delafossite copper aluminum oxide (space group No. 166) was studied in r2SCAN+U, where its shear modulus equals 83 GPa and its Young's modulus equals 217 GPa. Within r2SCAN+rVV10, LuY5Cu6Ge6 (space group No. 156) (spin polarization neglected) is found to have a shear modulus of 53.6 GPa and a Young's modulus of 135 GPa. LuCoC (space group No. 129) was studied in r2SCAN, where its shear modulus equals 71 GPa and its Young's modulus equals 179 GPa. Within PBEsol, Heusler Co2TiSn (space group Fm-3m) is found to have a shear modulus of 85 GPa and a Young's modulus of 221 GPa. Ta2VNi6Ga3 (space group Immm) was studied in r2SCAN, where its shear modulus equals 50 GPa and its Young's modulus equals 140 GPa. Within r2SCAN, PdGe2 (space group No. 58) is found to have a shear modulus of 47 GPa and a Young's modulus of 125 GPa. Cs4Mn3(AsF6)F9 (space group No. 129) was studied in r2SCAN+U, where its shear modulus equals 15 GPa and its Young's modulus equals 37 GPa. LiMn2In (space group Fm-3m) was studied in r2SCAN, where its shear modulus equals 37 GPa and its Young's modulus equals 91 GPa. LiGaAl2As2Se2 (space group P-4m2) was studied in r2SCAN, where its shear modulus equals 29 GPa and its Young's modulus equals 74 GPa. Within r2SCAN, DyMn8Si (space group No. 63) is found to have a shear modulus of 51 GPa and a Young's modulus of 125 GPa. Within r2SCAN, La3NiInS7 (space group No. 173) is found to have a shear modulus of 25 GPa and a Young's modulus of 65 GPa. Y4Fe6NiSi9 (space group No. 5) was studied in r2SCAN, where its shear modulus equals 74 GPa and its Young's modulus equals 184 GPa. Sm2Pt9Al14 (space group No. 139) was studied in PBEsol, where its shear modulus equals 38 GPa and its Young's modulus equals 104 GPa. Within r2SCAN, WMoB (space group No. 127) is found to have a shear modulus of 163.2 GPa and a Young's modulus of 419 GPa. Within r2SCAN, W2ReSi (space group No. 131) is found to have a shear modulus of 137 GPa and a Young's modulus of 359 GPa. Ca3Co3Fe2O12 (space group I41/acd) was studied in r2SCAN+U, where its shear modulus equals 70 GPa and its Young's modulus equals 179 GPa. MgV3Si2O8 (space group No. 166) was studied in r2SCAN+U, where its shear modulus equals 112 GPa and its Young's modulus equals 284 GPa. K4CdSbP (space group No. 160) was studied in r2SCAN, where its shear modulus equals 7 GPa and its Young's modulus equals 18 GPa. NbRhGe (space group No. 62) was studied in r2SCAN, where its shear modulus equals 99 GPa and its Young's modulus equals 258 GPa. InSn3Sb (space group No. 74) was studied in r2SCAN+rVV10, where its shear modulus equals 24 GPa and its Young's modulus equals 64 GPa. β-SrCN2 (space group R-3m) was studied in r2SCAN, where its shear modulus equals 13 GPa and its Young's modulus equals 36 GPa. divanadium phosphide (V2P) (space group No. 189) was studied in r2SCAN, where its shear modulus equals 108 GPa and its Young's modulus equals 280 GPa. Within r2SCAN, Ti3Mo18Re6Se32 (space group No. 1) is found to have a shear modulus of 28 GPa and a Young's modulus of 70 GPa. Within r2SCAN, LaCoN (space group No. 131) is found to have a shear modulus of 56 GPa and a Young's modulus of 146 GPa. Within r2SCAN+rVV10, Ag2CdGeTe4 (space group No. 113) is found to have a shear modulus of 13 GPa and a Young's modulus of 36 GPa. Within r2SCAN, zinc-blende manganese selenide is found to have a shear modulus of 15 GPa and a Young's modulus of 41 GPa. Ba2VO4 (space group No. 14) was studied in r2SCAN+U, where its shear modulus equals 33 GPa and its Young's modulus equals 85 GPa. Within PBEsol, CoPd9Tl2As2 (space group No. 35) is found to have a shear modulus of 55 GPa and a Young's modulus of 149 GPa. Within r2SCAN, Ba3Fe2Sc2P2O5 (space group No. 139) is found to have a shear modulus of 55 GPa and a Young's modulus of 137 GPa. Within r2SCAN, Ti2NiB3 (space group No. 47) is found to have a shear modulus of 192 GPa and a Young's modulus of 453 GPa. Pr2B4O8ICl (space group No. 1) was studied in r2SCAN+rVV10, where its shear modulus equals 32 GPa and its Young's modulus equals 81 GPa. Within r2SCAN+U, AgNiFe9F30 (space group No. 2) is found to have a shear modulus of 35 GPa and a Young's modulus of 76 GPa.